r2SCAN+rVV10 gives BaCaZnAs$_2$ in Cmc2$_1$, orthorhombic (remark: without LO-TO splitting) a highest Γ-point phonon frequency of 255 cm⁻¹. HSE06 with spin–orbit coupling gives positive charge carriers (holes) in HgZnSe$_2$ in P$\bar{4}$m2, tetragonal a highest power factor normalised by the relaxation time at room temperature of 6.0 ×10¹⁰ W/(m K² s), a highest power factor normalised by the relaxation time at 600 K of 21 ×10¹⁰ W/(m K² s) and a highest power factor normalised by the relaxation time at 900 K of 44 ×10¹⁰ W/(m K² s). HSE06 predicts that SmCuP2 in I4/mmm has a S (undoped, 300 K) of 0 uV/K, a S (undoped, 600 K) of -3 uV/K and a S (undoped, 900 K) of -7 uV/K. r2SCAN gives CdBeTe$_2$ in Pmc2$_1$, orthorhombic (remark: signs depend on the cell's orientation) a second-order nonlinear coefficient d$_{33}$ of 41.3 pm/V, a second-order nonlinear coefficient d$_{32}$ of -18.8 pm/V and a second-order nonlinear coefficient d$_{31}$ of -11.1 pm/V. r2SCAN gives Cu$_2$GaAlO$_4$ in P$\bar{3}$m1, trigonal a nearest-neighbour bond length d(Cu–O) of 1.85 Å, a nearest-neighbour bond length d(Al–O) of 1.93 Å and a nearest-neighbour bond length d(Ga–O) of 1.97 Å. r2SCAN gives Sr$_2$MoO$_5$ in P1, triclinic an average energy of the polar longitudinal-optic modes of 49 meV. r2SCAN predicts that sulvanite Cu$_3$NbSe$_4$ in P$\bar{4}$3m, cubic (remark: signs depend on the cell's orientation) has a piezoelectric strain coefficient d$_{14}$ of -5.6 pC/N. HSE06 with spin–orbit coupling predicts that Hf$_2$Ru$_3$Sb$_2$ in R3m, rhombohedral has an intrinsic carrier concentration at 600 K of 1.1e+16 cm^-3 and an intrinsic carrier concentration at 900 K of 6.6e+17 cm^-3. r2SCAN+U gives Zn2Ni3O8 in C2/m a cell volume per atom of 10 Å³/atom. PBEsol+U predicts that SnNb$_3$(PO$_4$)$_6$ in R3, rhombohedral (remark: has imaginary modes) has an electronic dielectric constant of 3.41, a RI of 1.85, a birefringence of 0.020, a reflectance R (hν < E$_g$) of 0.088, an electronic polarizability α$_e$ of 52.0 Å³ per formula unit and a highest polar longitudinal optical phonon frequency of 1224 cm⁻¹. r2SCAN gives CaSnO$_3$ in Pnma, orthorhombic a centre wavenumber of the strongest Raman band of 362 cm⁻¹, an area percentage of the strongest Raman peak of 37, an absolute Raman efficiency of the dominant peak of 67 ×10⁻⁹ per cm per sr, a total Raman scattering efficiency of 180 ×10⁻⁹ per cm per sr and an average electronic permittivity ε$_{el}$ of 3.94. HSE06 with spin–orbit coupling gives electrons in Mg2SnGeP4 in I-4 a Seebeck coefficient at room temperature and a carrier concentration of 1e+18 cm⁻³ of -507 uV/K, a Seebeck coefficient at room temperature and a carrier concentration of 1e+19 cm⁻³ of -317 uV/K, a Seebeck coefficient at room temperature and a carrier concentration of 1e+20 cm⁻³ of -154 uV/K and a Seebeck coefficient at room temperature and a carrier concentration of 1e+21 cm⁻³ of -57 uV/K.